Simulation summary

Crystal, Case, Theory, Remark, "H_rel (298 K, separated reactants as zero) [kJ/mol]"
IrHCl2···SiCl(CH3)3 product complex formed by gas-phase ligand exchange between IrCl3 and SiH(CH3)3, multiplicity = 3, PBE0-D3(BJ)//ωB97X-D3(BJ), not checked against measurements; strong spin-orbit coupling is left out, -169.0
product complex of the gas-phase protonolysis PtF6 + (CH3)3CNH2 → Pt((CH3)3CNH)F5 + HF, multiplicity = 3, PBE0-D3(BJ)//ωB97X-D3(BJ), not checked against measurements; strong spin-orbit coupling is left out, -287.7
the reactant complex of the gas-phase protolysis HfF4 + CH3SH → Hf(CH3S)F3 + HF, singlet, PW6B95-D3(BJ)//ωB97X-D3(BJ), not checked against measurements, -57.6
intermediate of the gas-phase ligand exchange Ta((CH3)3CN)(N(CH3)2)3 + Al(CH3)2Cl → Ta((CH3)3CN)(N(CH3)2)2Cl + Al(N(CH3)2)(CH3)2, "singlet state, old and new bonds both present", PW6B95-D3(BJ)//ωB97X-D3(BJ), not checked against measurements, -144.9